{"formula": "SnPbGe4S2Te4", "sg": "Cm", "xc": "r²SCAN", "minimum optical phonon frequency ω_min at the Γ point (imaginary modes negative) [1/cm]": 39.65}
{"formula": "La6Cu3Ni", "sg": "Amm2", "case": "uniaxial [010] strain of +0.5%", "xc": "GGA-PBEsol", "minimum optical phonon frequency ω_min at the Γ point (imaginary modes negative) [1/cm]": -34.87}